Calculated properties

Within DFT-r2SCAN, LaRhGa [P-62m] is found to have a density of states within about 0.2 eV of the Fermi level of 0.796 states/eV per atom.